Simulation summary

DFT (r2SCAN) run on CoB in Pnma finished: Co 3d orbital occupancy per atom = 7.9, occupied Co 3d band centre relative to EF = -2.34 eV, B 2p orbital occupancy per atom = 2.6, occupied B 2p band centre relative to EF = -5.80 eV
DFT (r2SCAN) run on YInSn2 in P4/mmm finished: Y 4d orbital occupancy per atom = 2.3, occupied Y 4d band centre relative to EF = -2.74 eV, In 5s orbital occupancy per atom = 1.3, occupied In 5s band centre relative to EF = -5.37 eV, In 5p orbital occupancy per atom = 1.9, occupied In 5p band centre relative to EF = -3.66 eV
DFT (r2SCAN) run on TiMn6Ge6 in P6/mmm finished: Ti 3d orbital occupancy per atom = 3.0, occupied Ti 3d band centre relative to EF = -1.74 eV, Mn 3d orbital occupancy per atom = 5.9, occupied Mn 3d band centre relative to EF = -2.22 eV, Ge 4s orbital occupancy per atom = 1.5, occupied Ge 4s band centre relative to EF = -9.09 eV
r²SCAN+U+rVV10 run on VTlCs2I6 in C2/m, monoclinic finished: Cs 5p orbital occupancy per atom = 6.0, centre of gravity of the occupied Cs 5p states with respect to the top of the valence band = -7.51 eV, Tl 6s orbital occupancy per atom = 1.9, centre of gravity of the occupied Tl 6s states with respect to the top of the valence band = -3.89 eV, Tl 6p orbital occupancy per atom = 1.1, V 3d orbital occupancy per atom = 3.5